Formula  Space group  Case  Functional  Remark  Result
ZrSiO4  No. 141  P_Si–H_i complex, charge -1, spin 1/2, about C1 symmetry, nucleus: O with 1 Si at 1.61 Å and 2 Zr at 2.19 to 2.23 Å, 2.23 Å from the atom with the most spin  HSE06  this charge is never the stable one  ¹⁷O Fermi contact term 6.14 MHz; A_dip(¹⁷O) (A∥ = A_iso + 2A_dip) -1.69 MHz; local spin population from Voronoi analysis 0.041 electrons; s-projected spin magnetization within the atom's PAW sphere -0.001 electrons; p contribution to the site's PAW-sphere spin magnetisation 0.001 electrons
gaseous Ti(CH3NCH2)(N(CH3)2)Cl2  -  -  ωB97X-D3(BJ)  -  magnitude of the dipole moment 6.89 D
bare, unpassivated (001) surface of the monoclinic polymorph of HfO2  -  surface Hf atom (bonded to 6 O and H; 1.2 Å below the adsorbate-free surface's top heavy atom) beside intact adsorbed trisilylamine, adsorbate coverage of 0.95 per nm²  r2SCAN+rVV10  the surface is metastable, as it has a lower form; at best metastable, as a reacted form is lower; a bond of the surface opens  shortest Hf–O bond length 1.99 Å; distance from Hf to its farthest bonded O neighbor 2.32 Å; bonded Hf–H distance 2.24 Å
substitutional C at the O site with added H near the interface between amorphous Al2O3 and bixbyite In2O3(001)  -  in bixbyite In2O3, 6.2 Å from interface 1  HSE06  one site in one model; a metastable level; this method missed its lab check  ε(+2/+1) − E_VBM of bixbyite In2O3 2.25 eV; ε(0/-1) − E_VBM of bixbyite In2O3 2.21 eV
HfZrO4  No. 7  Si_Hf–O_i complex, polar orthorhombic phase, Hf and Zr in alternate (001) planes, charge +1, spin 1/2, about C1 symmetry, nucleus: Si with 6 O at 1.73 to 1.88 Å, part of the defect, 1.83 Å from the atom with the most spin  r2SCAN on HSE06 geometries  this charge is never the stable one; the isotropic part lacks core polarization  isotropic ²⁹Si hyperfine parameter A_iso 17.3 MHz; axial component b of the ²⁹Si hyperfine tensor (A∥ = a + 2b) -0.43 MHz
hydroxylated α-cristobalite SiO2(101) (single silanols, 4.9 OH/nm²)  -  Cl atom (in Cl2H2O2V; bonded to V) of the adsorbed product of the step O-VOCl2* + H2O → O-VCl2(OH)2* (earlier: VOCl3 binds at O-H and loses Cl as HCl), adsorbate coverage of 0.61 per nm²  PBEsol ΔSCF on r2SCAN+rVV10 geometries  not checked against measurements; the product may have lower forms  E_B(Cl 2p3/2) − E_B(Cl 2p3/2, Cl bonded to V in VOCl3 gas) -1.09 eV
bare a-Al2O3  -  surface Al atom (bonded to 5 O; 3.0 Å below the adsorbate-free surface's top heavy atom) beside reacted InMe3 (split into C2H6In (on O) and CH3 (on Al)), adsorbate coverage of 0.90 per nm²  r2SCAN on r2SCAN+rVV10 geometries  one small patch, and a learned potential made the glass; other products may be lower  ground-state partial charge on Al from Bader analysis 2.50 e; Bader charge of Al with the core hole (hole charge included) 2.92 e
SiO2 on (001)-oriented Si  -  O atom (bonded to 1 P at 1.64 Å and 1 Si at 1.64 Å with an angle of 152°; bonded to the added P; 0.7 Å into the Si from the interface) at a Si dangling bond (backed by two Si and one O) with P in place of the Si (charge 0; 1.1 Å into the Si from the interface) in a stack  HSE06 ΔSCF  atoms' shifts narrowly missed their lab check; one small model of the interface; includes this model's interface dipole  O 1s core-electron binding energy shift (ΔCEBE), zeroed at the interior average of the amorphous SiO2 film without the defect -1.28 eV
beta-Si3N4  P63/m  Hf on Si's site next to O on N's site, in its lowest form at each charge  r2SCAN  not checked against measurements  lowest diagonal component of the elastic dipole tensor in its principal axes, for charge state +1 and a Fermi level at the valence band edge (positive if it swells the crystal) 9.3 eV; middle eigenvalue of the elastic dipole tensor, charge state +1, E_F at the valence band maximum (positive for lattice expansion) 18.3 eV; highest principal component of the elastic dipole tensor, P_max (charge state +1, Fermi level at the valence band maximum, positive for expansion of the host) 21.4 eV
Si–C bond scission in Si(OH)2F–CH3 (low-k SiCOH cluster model) by HF together with H3O⁺ in water  -  3 extra explicit H2O, [preassociated etchant] = 1 M, associative alternative to the lowest-energy path found  LC-ωPBE-D3(BJ)/SMD//B3LYP-D4  this method missed its lab check  largest free energy barrier at 25 °C measured from the reactants or any preceding minimum 157.2 kJ/mol
bare GaAs(110)  -  etch step (*As)2(*AsH)GaCl → the surface without it + GaCl(g) (GaCl leaving; once the site has reacted with 1 HCl), 1.35 nm² cell  RPBE//r2SCAN+rVV10  not checked against measurements; a spin crossing wasn't calculated; it's only for a move to another site; the saddle may be that of another motion  effective barrier (largest energy rise from an earlier to a later state along the pathway, including desorption) 2.13 eV
polar orthorhombic (Pca21) ZrO2 with Tb on 6.25% of the cation sites and compensating vacancies on 1.56% of the O sites  -  no applied stress, one quasirandom Zr30Tb2O63 supercell, single-domain homogeneous reversal, Pbcm-mediated, O crossing from one side of the cation planes to the other  r2SCAN+rVV10  4f levels left out  cell volume per cation at the saddle point 33.52 Å3; theoretical band-gap energy (at the transition state) 3.53 eV